DFT results

compound	system	method	remark	log10 of the uptake rate on TiN(100) over that on HfO2 at 250 °C
clean TiN(100) vs. a-HfO2 with 6.7 OH/nm²	initial uptake of MoO2Cl2 after the inhibitor acetylacetone (enol) (100 Pa; a layer with a one-molecule gap in each cell wherever it stays), precursor at 10 Pa	transition-state theory on rev-vdW-DF2//r2SCAN+rVV10 (no better than guessing on published processes)	this method missed its lab check on sticking probabilities; first steps on ideal surfaces, not a film's selectivity; one patch of a glass that a learned potential made; this approach missed its lab check on selectivity; uptake on HfO2 is rough; uptake on TiN(100) is rough	0.5